crystal	space group	case	theory	remark	result
non-crystalline In–Ga–Zn oxide with [In]:[Ga]:[Zn] = 3:2:1	-	O atom (bonded to 2 Ga and 1 Zn; 2.95 Å from the defect) at interstitial H (charge +1; as a hydroxyl; nearest metals Ga at 2.5 Å, In at 2.6 Å, In at 2.7 Å, In at 2.8 Å and In at 2.8 Å)	r2SCAN	such values missed their lab check; a learned potential made the glass	quadrupole coupling C_Q of ¹⁷O 5.09 MHz; field-gradient asymmetry η 0.31
aqueous complex formation ([Hf(OH)2(H2O)6]^2+ + C2H4O3 = [Hf(C2H2O3)(H2O)6]^2+ + 2 H2O)	-	ligand, in any protonation state: glycolate	ωB97M-V/SMD//B3LYP-D4 with no outer waters	not checked against measurements, and ωB97M-V/SMD's mean absolute error on binding constants is 9.3 log units	log10 of the equilibrium constant at 25 °C 6.3; standard Gibbs energy of reaction at 25 °C -35.9 kJ/mol
(-111) face of monoclinic-phase HfO2 hydroxylated to 2.3 terminal and 2.3 bridging OH nm⁻² with 2.3 coadsorbed H2O nm⁻²	-	surface O atom (bonded to H and 2 Hf, and to Ti of the adsorbate; 1.0 Å below the adsorbate-free surface's top heavy atom) beside the adsorbed product of the step O-H* + Ti(OiPr)4 → O-Ti(OiPr)3* + iPrOH, adsorption density 0.76 nm⁻²	r²SCAN on r²SCAN+rVV10 geometries	the product may have lower forms	Bader charge of O (ground state) -1.31 e; Bader charge of O (with the core hole, counting its charge) -0.87 e
Si transport along the coincidence interface of Cu(111) with Ru(0001)	-	13:12 interface supercell, azimuthal rotation 16.1°, misfit strain of -2.7% and -2.7% taken up by Ru	PBEsol	the same calculation in r2SCAN missed its lab check; an idealized interface	energy of the substitutional Si above the most stable state of Si there 0.00 eV; energy of the pair of substitutional Si and a vacancy on Cu sites above the most stable state of Si there 0.79 eV; energy of the Si interstitial or interstitialcy above the most stable state of Si there 1.47 eV
zinc-blende GaP	-	gallium-on-phosphorus antisite (GaP), charge +1, spin 3/2, about Td symmetry, nucleus: Ga with 4 P at 2.35 to 2.37 Å, 5.97 Å from the atom with the most spin, mean of 12 alike	r²SCAN on HSE06 geometries	the ground state is unsure; the isotropic part lacks core polarization; in a test radical the isotropic part was over 25% off the all-electron value	isotropic ⁶⁹Ga hyperfine coupling a 11.8 MHz; axial ⁶⁹Ga hyperfine coupling b (A∥ = a + 2b) 2.09 MHz
amorphous In-Zn oxide (In:Zn = 1:1)	-	O atom (of those within 4 Å) whose 1s level changes most at interstitial H (charge -1)	HSE06 ΔSCF on r²SCAN geometries	not checked against measurements; a learned potential made the glass; without the cell's charged background, about 0.2 eV higher per unit of positive charge; some sites may ionize in a larger cell; some sites aren't minima in HSE06; some sites include a lasting rearrangement of the glass; most sites probably have a lower form	core-level O 1s binding-energy shift (relative to its element's mean in the defect-free film, mean over 29 sites) -0.37 eV; core-level O 1s binding-energy shift (relative to its element's mean in the defect-free film, lowest of 29 sites) -1.12 eV; core-level O 1s binding-energy shift (relative to its element's mean in the defect-free film, highest of 29 sites) 0.35 eV; core-level O 1s binding-energy shift (relative to its element's mean in the defect-free film, mean over the 4 sites where it's bonded to 2 In and 1 Zn) -0.55 eV; core-level O 1s binding-energy shift (relative to its element's mean in the defect-free film, mean over the 5 sites where it's bonded to 2 In and 2 Zn) -0.32 eV; core-level O 1s binding-energy shift (relative to its element's mean in the defect-free film, mean over the 6 sites where it's bonded to 3 In) -0.57 eV
the aqueous oxidation of the Si-Si bond of SiHF2-SiH3 (a cluster model of silicon) by ClO⁻	-	3 further explicit waters, etchant at 1 mol/L, multistep oxidation	ωB97M-V/C-PCM//B3LYP-D4	this method missed its lab check; the vibrations don't confirm a saddle	Gibbs energy of the first transition state relative to the separated reactants (Si-O forms, 25 °C) 24.9 kJ/mol
clean Pt(111)	-	Ga atom (in C2H5Ga; bonded to C, and to 3 Pt of the surface) of reacted GaEt3 (split into C2H5Ga (on Pt) and 2 × C2H5 (on Pt)), adsorption density 0.94 nm⁻²	PBEsol ΔSCF on r²SCAN+rVV10 geometries	not checked against measurements; other products may be lower	core-level Ga 2p3/2 binding-energy shift (relative to Ga bonded to 3 C in gaseous GaEt3, after adding the adsorbate-free surface's work function) -0.64 eV
α-cristobalite SiO2(101) terminated by 4.9 non-geminal single silanol groups per nm²	-	reaction O-SiMe2(NMe2)* + O3 → O-SiMe(NMe2)(OOOMe)* (oxidant's insertion; following O-H* + SiMe2(NMe2)2 → O-SiMe2(NMe2)* + HNMe2; the grafted Si is bonded to one O of the surface), lateral cell area of 1.63 nm²	ωB97M-V//r²SCAN+rVV10	not checked against measurements	reaction energy (from the separated reactants to the product) -3.15 eV
gas-phase reaction Rh(C5Me5)(chd) → Rh(chd) + C5Me5	-	chd: 1,3-cyclohexadiene	a collision-limit estimate on CCSD(T)//PBE0-D3(BJ)	not checked against measurements; a structure keeps a stray imaginary mode	log10 of an upper bound on the high-pressure rate constant in s⁻¹ (200 °C) -31.2; log10 of an upper bound on the high-pressure rate constant in s⁻¹ (300 °C) -22.1; log10 of an upper bound on the high-pressure rate constant in s⁻¹ (400 °C) -15.8
water attack on cluster-modeled SiO2 (Si(OH)2F-OSiH3) with Si-O bond rupture in aqueous solution	-	no further explicit waters, etchant at 1 mol/L, associative path	LC-ωPBE-D3(BJ)/SMD//B3LYP-D4	this method missed its lab check	Gibbs energy of the reactant complex relative to the separated reactants (25 °C) 6.0 kJ/mol; Gibbs energy of the first transition state relative to the separated reactants (Si-O forms, 25 °C) 44.1 kJ/mol; Gibbs energy of the intermediate relative to the separated reactants (adduct, 25 °C) 40.9 kJ/mol; Gibbs energy of the second transition state relative to the separated reactants (Si-O breaks and H transfer, 25 °C) 124.3 kJ/mol; Gibbs energy of the product complex relative to the separated reactants (25 °C) 27.5 kJ/mol
Ga-Zn-O in the amorphous phase (Ga:Zn at. ratio 1:5)	-	O atom (bonded to 1 Ga and 3 Zn; 3.39 Å from the defect) at interstitial H (charge -1; as a hydroxyl; nearest metals Zn at 2.2 Å, Zn at 2.3 Å, Zn at 2.3 Å, Zn at 2.4 Å and Zn at 2.5 Å)	HSE06 on r²SCAN geometries	such values missed their lab check; a learned potential made the glass; it may ionize in a larger cell; metals trap two of the electrons, and in HSE06 such forms are almost never as stable as charge +1	quadrupole coupling C_Q of ¹⁷O 1.49 MHz
Ni(C2H4)Cl surface species on a NiAl(100) slab with aluminum termination	-	-	optB88-vdW//rev-vdW-DF2	the same calculation in rev-vdW-DF2 missed its lab check	formation energy (against Ni(s), CH4(g), HCl(g) and H2(g)) -1.59 eV
tetragonal TaP	I41md	mode I cleavage on (001), NbAs structure, interlayer spacing of 1.90 Å at the cleavage plane before separation, one face Ta-terminated and the other P-terminated	r2SCAN	r2SCAN probably overstates the clean faces' magnetism	traction (at a rigid opening of 1.4 Å) 19.3 GPa; traction (at a rigid opening of 1.9 Å) 8.83 GPa; traction (at a rigid opening of 2.6 Å) 2.98 GPa; traction (at a rigid opening of 3.6 Å) 0.70 GPa
V_O near the a-ZrO2/a-SiO2 interface	-	d = 2.7 Å from interface 2 into a-SiO2, local coordination 2 × Si	r2SCAN	one site in one model; shallow levels aren't counted	stable charge with the Fermi level at the VBM of amorphous ZrO2 2 e; stable charge with the Fermi level at the CBM of amorphous ZrO2 0.00 e
reaction Ru(dmbd)(CO)3* → Ru(CH3C(CH2)C(CH2)CH2)(CO)3* + H* on Al-terminated RuAl(100) precovered with 14.9 Al per nm²	-	1.61 nm² cell, dmbd: 2,3-dimethylbutadiene	r²SCAN+rVV10//rev-vdW-DF2	the same calculation in rev-vdW-DF2 missed its lab check on clean surfaces' barriers; the surface itself rearranges; an adsorbed state may be short-lived; the barrier may be far too high, as the path may not begin at the reactant's lowest pose; the layer is metastable; DFT didn't follow the whole path	activation barrier from the adsorbed reactant 1.49 eV
tetragonal Al2SbAs	P-4m2	silicon at the arsenic position (SiAs), ordered structure, atoms exchanged with the bulk elements	r²SCAN+rVV10 with HSE06 band edges	not checked against measurements	formation energy with Fermi level in mid gap 1.80 eV; most stable charge with Fermi level in mid gap -1 e
heavily Si-doped GaAlAs2 (P-4m2) with 1.56% substitution on the As sublattice (3.4×10²⁰ cm⁻³)	-	ordered alloy, neutral dopants in a periodic supercell, undoped r2SCAN lattice parameters, without SOC	r2SCAN	the same calculation in HSE06 missed its lab check	calculated change in the band gap on doping (between the host-like band edges) -0.056 eV
a-Y2O3	-	reaction Y-O + H2 → Y-H + H-O of one molecule with one Y-O bond, FS of the reaction at a single 2.32 Å bond chosen for low E_TS, 6 O around the attacked Y and 3 Y around the leaving O, its other bonds at 96° and 131° to this one	r²SCAN+rVV10	a learned potential made the glass; other bonds change too	distance from the attacked Y to the leaving O 3.30 Å; distance from the attacked Y to the molecule's attacking H 2.37 Å; distance from the molecule's attacking H to the transferred H 1.27 Å; distance from the leaving O to the transferred H 1.04 Å
amorphous In-Ga-Zn oxide (In:Ga:Zn = 3:1:2)	-	O atom (bonded to 3 In and 1 Ga; 3.72 Å from the defect) at an O vacancy holding two H (charge +2; as one H on metal and a hydroxyl; the missing O was bonded to 1 In and 2 Zn; nearest metals Zn at 1.9 Å, Zn at 2.0 Å, In at 2.1 Å, In at 3.3 Å and Ga at 3.4 Å)	r2SCAN	such values missed their lab check; a learned potential made the glass	quadrupole coupling C_Q of ¹⁷O 1.66 MHz; field-gradient asymmetry η 0.32
a shorted capacitor of wurtzite Al0.67Sc0.33N (0001) between Ti-ended TiN(111) electrodes	-	8 cation planes thick, ordered alloy with zigzag chains of the rarer cation, rock-salt TiN strained to fit the film, abrupt single-domain model, with Pt in place of the metal of the electrode's first plane at its top interface, polarized away from the top interface	PBEsol on r²SCAN+rVV10 geometries	the same calculation in HSE06 missed its lab check; the electrode is strained by up to 5.6%; an electrode reconstructed	electron barrier (interface that the polarization points away from) 1.41 eV; electron barrier (interface that the polarization points toward) 1.40 eV; hole barrier (interface that the polarization points away from) 1.42 eV; hole barrier (interface that the polarization points toward) 1.43 eV
the gas-phase reaction HfCpCl3 + Si(NH2)(OSiH3)3 → Hf(NHSi(OSiH3)3)CpCl2 + HCl	-	second reactant: a molecular model of an amino group on oxide; surface modeled: silicon oxynitride	ωB97M-V//ωB97X-D3(BJ)	not checked against measurements; the new group bends back onto the metal, which a surface may not allow	reaction enthalpy at 298 K 42.8 kJ/mol; Gibbs energy of reaction at 100 °C and 1 bar 75.7 kJ/mol; Gibbs energy of reaction at 200 °C and 1 bar 84.3 kJ/mol; Gibbs energy of reaction at 300 °C and 1 bar 92.9 kJ/mol; Gibbs energy of reaction at 400 °C and 1 bar 101.3 kJ/mol
Ga-Zn-O in the amorphous phase (Ga:Zn at. ratio 1:1)	-	Zn atom (neighbours O at 1.89, 1.94, 1.97 and 2.09 Å; nearest metal Zn at 2.90 Å; 3.49 Å from the defect) at an O vacancy (charge +2; the missing O was bonded to 1 Ga and 3 Zn; nearest metals Ga at 2.1 Å, Zn at 2.7 Å, Zn at 2.8 Å, Zn at 2.9 Å and Ga at 3.2 Å)	HSE06 ΔSCF on r²SCAN geometries	not checked against measurements; a learned potential made the glass; includes a lasting rearrangement of the glass; without the cell's charged background, about 0.2 eV higher per unit of positive charge	core-level Zn 2p binding-energy shift (relative to its element's mean in the defect-free film) -0.28 eV
TaN(0001) (θ phase), NH-terminated with every next-layer N site filled by NH	-	reaction N-H* + Ta(NtBu)(NEtMe)3 → N-Ta(NtBu)(NEtMe)2* + HNEtMe (first ligand exchange), lateral cell area of 0.89 nm²	transition-state theory on rev-vdW-DF2//r²SCAN+rVV10	r2SCAN+rVV10 missed its lab check on barriers; a higher saddle may lie on the way; crowded by its periodic images; its electronic state is in doubt	log10 of the rate constant of crossing the barrier in s⁻¹ (from the adsorbed state, 100 °C) -2.8; log10 of the rate constant of crossing the barrier in s⁻¹ (from the adsorbed state, 200 °C) 0.6; log10 of the rate constant of crossing the barrier in s⁻¹ (from the adsorbed state, 300 °C) 2.8; log10 of the rate constant of crossing the barrier in s⁻¹ (from the adsorbed state, 400 °C) 4.3